First-principles data

crystal & space group & theory & formation energy per atom [eV/atom] \\
\hline
Hf4Pd7Ga6 & Im-3m & DFT (r2SCAN) & -0.68 \\